DFT results

* Ni2SnO4 (Fd-3m): HSE06 hybrid DFT (remark: not the ground state; without LO-TO splitting) highest optical phonon frequency at Γ 718 cm-1
* Cs8AsPI2 (C2/m, monoclinic): GGA-PBEsol (remark: doubtful: it relaxed to a cell whose proportions differ from the given one's by over 8%) transverse acoustic velocity vT in polycrystalline form 0.979 km s⁻¹, θD from elastic constants 85.91 K
* Ba2LaPdO6 (Fm-3m, cubic): MACE-MPA-0 (machine-learned potential) bulk modulus K 101 GPa
* TeAsBr (P3m1), on the lattice of TeAsCl: r²SCAN+D3(BJ) calculated smallest direct gap 0.969 eV